Computed values

We ran PET-OMat-S (machine-learned potential) on TaSiC<sub>2</sub> in R3m, #160 and found that its elastic stiffness coefficient c<sub>44</sub> is 54.26 GPa.
When the neutral point defect V<sub>Si</sub> in HfSiC<sub>2</sub> in R3m, #160 (28-atom host supercell) is calculated with GGA-PBEsol (remark: doubtful), the total spin moment m<sub>s</sub> of the cell is 0.219 μB and the largest local magnetic moment (spin contribution) is 0.028 μB.